DFT results

zirconium titanium nitride ZrTiN2 (space group P4/mmm), (110) slab, 6.7-Å-thick slab by PBE => work function 2.4 eV
defect chalcopyrite zinc gallium sulfide (space group I-4), neutral vacancy on the S sublattice (V(S)), pure-element reservoirs, 35-atom supercell by PBEsol => defect formation enthalpy ΔH_f 2.7 eV
titanium molybdenum nitride TiMoN2 (space group P-3m1), (10-10) slab, 9.7-Å-thick slab by LDA => average nearest-neighbour interatomic distance 2.066 Å, height difference between the highest and lowest nuclei in the film 8.533 Å, min. internuclear distance 1.961 Å
YZnAsO (space group P4/nmm), (100) slab, 5.9-Å-thick slab by SevenNet-l3i5 (machine-learned potential) => surface energy 0.9 J/m^2
InGaSSe (space group P3m1), sheet, 1 layer thick by PBE+D3(BJ) => E_vac − E_CBM 4.5 eV
intermetallic Fe7Co (space group Im-3m), Pd replacing Co (Pd(Co)), 1 out of 4 by PBEsol => electronic density of states near the Fermi level (within about 0.4 eV) 0.871 states/eV per atom, degree of spin polarisation around E_F 13.86 %, total spin magnetic moment of the cell 71.79 μ_B, maximum spin magnetic moment on a single atom 2.439 μ_B
MnP-type PdSi (space group Pnma), (010) surface, 3.5 Å film by PBEsol => average nearest-neighbour interatomic distance 2.328 Å, height difference between the highest and lowest nuclei in the film 1.458 Å, min. internuclear distance 2.328 Å
indium gallium aluminum nitride InGaAl2N4 (space group P-42m), neutral vacancy on the In sublattice (V(In)), 32-atom host supercell by PBEsol => total spin magnetic moment of the cell 3.001 μ_B, maximum spin magnetic moment on a single atom 0.432 μ_B
Co2P (dicobalt phosphide) (space group Pnma), (001) slab, 6.5-Å-thick slab by PBEsol => electronic density of states near the Fermi level (within about 0.2 eV) 1.338 states/eV per atom
brookite titanium(IV) oxide (space group Pbca), (010) slab, 4.6-Å-thick slab by PBEsol => surface energy 0.8 J/m^2 [measured: TiO2 (brookite, Pbca): mean surface energy = 1 J/m² (calorimetry)]
lonsdaleite germanium, (0001) slab, H-passivated thin film, t = 13.2 Å by PBE => E_vac − E_CBM 4.0 eV
sodium bismuth selenide NaBiSe2 (space group Fd-3m), (001) slab, 9.1-Å-thick slab by PBE => E_vac − E_CBM 3.6 eV
B1 caesium fluoride, Ba replacing Cs (Ba(Cs)), 1 out of 16 by r2SCAN => cell length a 6.042 Å, avg. dopant–NN distance (6 neighbors) 2.625 Å, relative variation of the volume per atom 1.400 %
rutile hafnium(IV) oxide, (110) slab, 10.4-Å-thick slab by PBE => E_vac − E_CBM 4.2 eV [measured: HfO2 (phase not stated): electron affinity = 2.5 eV]
BiSbTe3 (space group R3m), sheet, 3 layers by r2SCAN+D4 => hole effective mass (harmonic mean over directions) 0.188 m_e
InGaN2 (space group Cm), (010) surface, 8.4 Å film by RPBE => E_vac − E_CBM 4.5 eV